Formula; Space group; System; Functional; Formation energy [eV]
Ba6ZrS8; Fm-3m, No. 225; neutral sulfur-site vacancy (6-fold site), 30-atom simulation cell, with respect to the elemental phases; SevenNet-l3i5 (machine-learned potential); 3.8